Crystal & Symmetry & Theory & Average volume per atom [Å³/atom] \\
\hline
monoclinic BiLaO₉Sc₃Y & Cm, #8 & GGA-PBEsol & 13 \\
monoclinic Bi₄SSeTe₄ & Cm, #8 & r2SCAN+D3(BJ) & 33 \\
W4Mo3 & C2/m & MACE-MPA-0 (machine-learned potential) & 16 \\
orthorhombic AuNb₅ & Cmmm, #65 & GGA-PBEsol & 17 \\